Computed values

Crystal	Symmetry	System	Theory	Remark	Result
tetragonal intermetallic Mo$_{5}$Ir$_{4}$Rh	P4/mmm	(1 1 0) surface plane, 7.7 Å film	HSE06	doubtful: it includes the strain energy of another functional's geometry	surface energy γ 3.49 J m-2
tetragonal ordered Mg$_{0.5}$Hg$_{0.5}$Te	I$\bar{4}$2d	(1 1 0) surface plane, 13.7 Å film	r²SCAN	-	surface energy γ 0.26 J m-2
orthorhombic barium aluminum oxide BaAl$_{4}$O$_{7}$	Pmn2$_{1}$	-	r²SCAN	-	photon energy at which the absorption coefficient reaches 10 μm⁻¹ 6.599 eV; reflectance (589 nm) 6.449 %; RI at 589 nm 1.681; k (589 nm) 0.000; RI at 193 nm 2.033; k (193 nm) 0.129
La2Al4Sn3Si	Amm2	-	PBEsol	-	average DOS within approximately ±0.4 eV of the Fermi level 0.601 states/eV per atom; maximum zone-centre vibrational frequency of the computational cell 351.5 1/cm
trigonal MgPb$_{2}$SSe$_{2}$	P3m1	-	AM05	-	calculated largest E$_{g}$ near the Fermi energy 0.363 eV; calculated gap between the highest occupied and lowest unoccupied levels 0.363 eV
Sc2Sb	-	(101) film, about 7 Å thick, with Cu for the outermost Sc	r²SCAN	-	average DOS within approximately ±0.2 eV of the Fermi level 0.341 states/eV per atom
tetragonal intermetallic ScPd$_{14}$Zn	P4/mmm	Au$_\text{Pd}$ defect (site 2 of 5), 7.14% Au	LDA	-	average DOS within approximately ±0.4 eV of the Fermi level 1.008 states/eV per atom
PuO2	Fm-3m	F substituting for O, 1 in 16	HSE06	doubtful: the cells may be in different spin or electronic states, so their differences needn't come from the stated change	average DOS within approximately ±0.4 eV of the Fermi level 0.349 states/eV per atom
rhombohedral B$_{4}$P$_{2}$AsSb	R3m	(11$\bar{2}$0) surface plane, 5.1 Å film	LDA	doubtful	workfunction 5.58 eV
orthorhombic intermetallic Sc$_{4}$MoAl$_{3}$	Fmmm	-	HSE06	doubtful: the average over energy may be far from the value at the Fermi level itself, and can even change the other way	average DOS within approximately ±0.4 eV of the Fermi level 0.397 states/eV per atom
intermetallic WIrRh	-	thin (010)-oriented layer, about 9 Å thick (on the ordered crystal's own axes), with Ni for the outermost Ir	r²SCAN	-	average DOS within approximately ±0.2 eV of the Fermi level 0.909 states/eV per atom
tetragonal intermetallic Ag$_{5}$Al$_{2}$	I4/mmm	-	HSE06	-	calculated bandgap 0.00 eV